[r2SCAN] Sn3Ge2Si7 [Cm, No. 8]: lattice parameter a = 13.42 Å, unit-cell edge length b = 4.046 Å, lattice constant c = 11.56 Å, ρ = 4.073 g/cm³, mean NN distance = 2.432 Å, β angle of the conventional unit cell = 115.0 deg
[r2SCAN] In2Al3P3S3 [Pmm2, No. 25]: lattice parameter a = 3.910 Å, unit-cell edge length b = 11.90 Å, lattice constant c = 5.493 Å, ρ = 3.246 g/cm³, mean NN distance = 2.336 Å
[PBEsol] Fe2MnPd [Fm-3m, No. 225], at p = 20 GPa: lattice parameter a = 5.648 Å, ρ = 10.07 g/cm³, mean NN distance = 2.446 Å, shortest center-to-vertex distance in the Pd coordination polyhedron = 2.446 Å, longest Pd–X distance (X = first-shell neighbor) = 2.446 Å
[r2SCAN] Mg4Pt2GaSn [P-6m2, No. 187], uniaxially strained by -0.5% along [1-100]: lattice parameter a = 4.477 Å, lattice constant c = 8.537 Å, ρ = 7.544 g/cm³, mean NN distance = 2.673 Å, shortest center-to-vertex distance in the Pt coordination polyhedron = 2.582 Å, longest Pt–X distance (X = first-shell neighbor) = 3.015 Å